Computed values

Calculations on RbK2HoV2O8 (space group P-3m1) with r²SCAN yield a nearest neighbours (V–O) of 1.65 Å, a nearest neighbours (Ho–O) of 2.23 Å, a nearest neighbours (K–O) of 2.60 Å and a nearest neighbours (Rb–O) of 3.07 Å. With r²SCAN, we obtain for La7Ag (space group Fm-3m) a mean Bader basin volume (La) of 33.1 Å³ and a mean Bader basin volume (Ag) of 36.6 Å³. Calculations on PdSb2O6 (space group P-31m) with r²SCAN yield a gap slope with pressure of -0.2 meV/GPa, a calculated gap slope with log volume of 0.03 eV, a calculated least direct gap slope with log volume of -0.05 eV, a log moment slope with log volume of 0.02 and a hydrostatic bulk modulus of 127 GPa. Calculations on Na2CaTeS4 (space group Imma) with r²SCAN yield a calculated least direct gap of 1.30 eV and a calculated band gap with spin-orbit coupling of 0.82 eV. With r²SCAN, we obtain for SmCo9Si2 (space group I41/amd) a site moments without 4f moments (Sm) of -0.18 μB and a site moments without 4f moments (Si) of -0.08 μB. With r2SCAN+U, we obtain for NiSb2F8 (space group C2/c) an energy of formation of -2.4 eV/atom. Calculations on La2Ir9Al16 (space group Immm) with r²SCAN yield a reflectance (450 nm) of 44 %, a reflectance (550 nm) of 46 %, a reflectance (633 nm) of 49 % and a reflectance (650 nm) of 49 %. With r2SCAN+U, we obtain for CrHfTaO6 (space group P42nm) a mean Bader charge (Cr) of 1.93 e, a mean Bader charge (Hf) of 2.75 e, a mean Bader charge (Ta) of 3.06 e and a mean Bader charge (O) of -1.29 e. With r²SCAN, we obtain for NiMn2S4 (space group Fd-3m) a wavelength (dip in reflectance) of 540 nm and a reflectance (dip in reflectance) of 30 %. With r2SCAN+U, we obtain for Ac2MgFeO6 (space group C2/m) an other spins edge below the valence band top of 0.69 eV and an other spins edge above the conduction band bottom of 1.38 eV. With r2SCAN+rVV10, we obtain for GeAs4Te7 (space group P-3m1) a bulk modulus of 37 GPa. Calculations on HfFeZn11 (space group C2/m) with r²SCAN yield an electrons per atom (filled shells, Hf 5d) of 3.8, a band centre from the Fermi level (filled shells, Hf 5d) of -2.13 eV, an electrons per atom (filled shells, Fe 3d) of 7.0, a band centre from the Fermi level (filled shells, Fe 3d) of -2.46 eV, an electrons per atom (filled shells, Zn 3d) of 10 and a band centre from the Fermi level (filled shells, Zn 3d) of -7.86 eV. With r2SCAN+rVV10, we obtain for ordered ThSb0.5As0.25P0.25 (space group P2/m) a field gradient Vzz (As) of 0.47 ×10²¹ V/m², a field gradient's asymmetry (As) of 0.47, a quadrupole coupling size (As) of 3.53 MHz, a highest NQR line (As) of 1.83 MHz, a field gradient Vzz (P) of 0.18 ×10²¹ V/m² and a field gradient's asymmetry (P) of 0.20. Calculations on ordered ScIrGa1.5Al0.5 (space group Cm) with r²SCAN yield an interband ε2 (3 eV) of 14 and an interband ε2 (5 eV) of 8.5. Calculations on Ta2VRh (space group Ama2) with r²SCAN yield an elastic constant (C44) of 160 GPa, an elastic constant (C55) of 86.2 GPa and an elastic constant (C66) of 87.9 GPa. With r²SCAN, we obtain for CaSn2Ge (space group P4/mmm) an electrons per atom (filled shells, Ge 4p) of 2.8 and a band centre from the Fermi level (filled shells, Ge 4p) of -2.70 eV.